Computed values

[LC-ωPBE-D3(BJ)/SMD//B3LYP-D4] NH3-assisted hydrolysis of the Ta–O bond in the Ta2O5 cluster model TaO(OH)2-OTaO(OH)2 in aqueous solution, 3 further explicit waters, etchant at 1 mol/L, hydrolysis (remark: this method missed its lab check; includes the metal's uptake of water; the metal may hold too few waters; forms with a further bridge, which can be much lower, were left out): G(reactant complex) − G(separated reactants) at 25 °C = -124.9 kJ/mol, ΔG_PC relative to isolated reactants (T = 25 °C) = -64.0 kJ/mol
[r2SCAN-D4/SMD//B3LYP-D4] aqueous cleavage of the Si-O bond of SiF-O at a corner of the cube Si8O12, whose other corners bear H (a cluster model of SiO2) by water (helped by H3PO4), 3 further explicit waters, etchant at 1 mol/L, associative path (remark: this method missed its lab check): G(reactant complex) − G(separated reactants) at 25 °C = 21.3 kJ/mol, ΔG at 25 °C from the separated reactants to the first transition state (Si–O bond formation with hydrogen transfer) = 63.9 kJ/mol, free energy of the adduct intermediate relative to the isolated reactants at 25 °C = 61.1 kJ/mol, ΔG_TS2 (Si-O breaking + 2 H transfers, T = 25 °C, relative to the free reactants) = 62.6 kJ/mol, ΔG_PC relative to isolated reactants (T = 25 °C) = 15.5 kJ/mol
[r2SCAN-D4/SMD//B3LYP-D4] hydrolysis of the Si–N bond in the SiCN cluster model SiF3-NHCH3 by H2O in aqueous solution, 3 further explicit waters, in pure water, associative path (remark: this method missed its lab check): G(reactant complex) − G(separated reactants) at 25 °C = 22.2 kJ/mol, ΔG for forming the first intermediate, an adduct, from the separate reactants at 25 °C = 4.4 kJ/mol, Gibbs energy ΔG of the 2nd intermediate (addition complex) relative to the infinitely separated reactants at 25 °C = 4.5 kJ/mol, Gibbs energy ΔG at 25 °C of the third intermediate (an adduct) referenced to infinitely separated reactants = -61.8 kJ/mol, free energy of the Si–N bond-breaking transition state TS4 relative to the isolated reactants at 25 °C = -16.0 kJ/mol, ΔG_PC relative to isolated reactants (T = 25 °C) = -100.2 kJ/mol
[r2SCAN-D4/SMD//B3LYP-D4] Si–Si bond cleavage in the silicon cluster model SiH3-SiH3 by OH⁻ in aqueous solution, 6 further explicit waters, etchant at 1 mol/L, associative path (remark: this method missed its lab check): G(reactant complex) − G(separated reactants) at 25 °C = 27.0 kJ/mol, ΔG at 25 °C from the separated reactants to the first transition state (Si–O bond formation with hydrogen transfer) = 50.8 kJ/mol, ΔG for forming the first intermediate, an adduct, from the separate reactants at 25 °C = 43.4 kJ/mol, Gibbs energy change from the separated reactants to transition state 2 (Si–Si bond scission) at 25 °C = 53.1 kJ/mol, G(INT2) − G(separated reactants) at 25 °C (bond broken, new group on the center) = 32.0 kJ/mol, G(TS3, H transfer) − G(isolated reactants) at 25 °C = 23.9 kJ/mol
[r2SCAN-D4/SMD//B3LYP-D4] the aqueous oxidation of the Ge-H bond of GeH2(GeH3)-H (a cluster model of germanium) by H2O2 with HF, 3 further explicit waters, etchant at 1 mol/L, its parts already together, one-step oxidation (remark: this method missed its lab check): G(reactant complex) − G(separated reactants) at 25 °C = 23.6 kJ/mol, ΔG‡ relative to separated reactants for Ge-O bond formation, H-O bond formation, Ge-H bond breaking, O-O bond breaking and H transfer, 25 °C = 84.4 kJ/mol, ΔG_PC relative to isolated reactants (T = 25 °C) = -341.6 kJ/mol
[ωB97M-V/C-PCM//B3LYP-D4] the aqueous cleavage of the Si-O bond of Si(OSiH3)3-OH (a cluster model of SiO2) by water (helped by NH3), 3 further explicit waters, etchant at 1 mol/L, associative path (remark: this method missed its lab check): G(reactant complex) − G(separated reactants) at 25 °C = 12.8 kJ/mol, relative Gibbs energy of TS1 (Si-O formation, 25 °C, separated reactants taken as zero) = 60.8 kJ/mol, ΔG for forming the first intermediate, an adduct, from the separate reactants at 25 °C = 49.6 kJ/mol, Gibbs energy ΔG of the 2nd intermediate (addition complex) relative to the infinitely separated reactants at 25 °C = 38.4 kJ/mol, G(TS3, H transfer) − G(isolated reactants) at 25 °C = 62.8 kJ/mol, free energy of the Si–O bond-breaking transition state TS4 relative to the isolated reactants at 25 °C = 58.4 kJ/mol
[PBE0-D3(BJ)/SMD//B3LYP-D4] aqueous H2O2/HF oxidation of the Si-H bond, with Si(SiH3)2(OH)-H as a cluster model of silicon, 3 further explicit waters, etchant at 1 mol/L, its parts already together, multistep oxidation (remark: this method missed its lab check): G(reactant complex) − G(separated reactants) at 25 °C = 12.1 kJ/mol, free energy of the adduct intermediate relative to the isolated reactants at 25 °C = 67.8 kJ/mol, ΔG(TS2) relative to separated reactants at 25 °C, H–O forms, Si–H breaks, O–O breaks and 3 H transfers = 92.3 kJ/mol, ΔG_PC relative to isolated reactants (T = 25 °C) = -422.1 kJ/mol
[ωB97M-V/C-PCM//B3LYP-D4] the aqueous cleavage of the Si-O bond of Si(CH2NH2)(OH)2-OSiH3 (a cluster model of a low-k film or a silane's monolayer) by water, 3 further explicit waters, in pure water, associative path (remark: this method missed its lab check): G(reactant complex) − G(separated reactants) at 25 °C = 2.7 kJ/mol, ΔG at 25 °C from the separated reactants to the first transition state (Si–O bond formation with hydrogen transfer) = 52.0 kJ/mol, free energy of the adduct intermediate relative to the isolated reactants at 25 °C = 18.8 kJ/mol, Gibbs energy at 25 °C of the second transition state, where the silicon–oxygen bond breaks, referenced to infinitely separated reactants = 47.7 kJ/mol, ΔG_PC relative to isolated reactants (T = 25 °C) = 6.6 kJ/mol